Computed values

Task: estimate the scalar-relativistic r2SCAN result for a two-atom system of uncharged H and B in free space (lowest electronic state found).
Answer: energy of the next electron configuration found above the lowest at 0.3 Å separation 0.37 eV, energy of the next electron configuration found above the lowest at 0.35 Å separation 0.39 eV, energy of the next electron configuration found above the lowest at 0.4 Å separation 0.36 eV, energy of the next electron configuration found above the lowest at 0.45 Å separation 0.33 eV, energy of the next electron configuration found above the lowest at 0.5 Å separation 0.30 eV and energy of the next electron configuration found above the lowest at 0.6 Å separation 0.26 eV